Computed values

## triclinic Hg<sub>3</sub>As<sub>2</sub>Cl<sub>2</sub> [No. 2], Se<sub>Cl</sub>, 1 in 10
r2SCAN+D4+SOC results
remark: doubtful: it includes the strain energy of another functional's geometry
energy of substitution: 1.41 eV

## tetragonal Hf<sub>2</sub>Cu<sub>2</sub>Ga [No. 127]
PBEsol results
frequency of the lowest Γ-point optical mode (negative values denote imaginary frequencies): 69.54 1/cm